{"compound": "cubic perovskite RbGeI3 (100) contacted by monoclinic CuAl (001), fit 3", "method": "r²SCAN+rVV10 with HSE06 band edges", "remark": "this method failed a lab check: a barrier's change between two metals on one substrate", "electron barrier height [eV]": 0.624, "hole barrier height [eV]": -0.266}
{"compound": "BeO (11−20) (wurtzite type) covered by Al3Sc (111)", "method": "r²SCAN+rVV10 with HSE06 band edges", "electron barrier height [eV]": 4.63}